First-principles data

We ran r2SCAN on NbHf4C4 in I4/m and found that its colour CIELAB (L*) is 73, its colour CIELAB (a*) is 2, its colour CIELAB (b*) is 8 and its colour CIELAB (C*) is 8.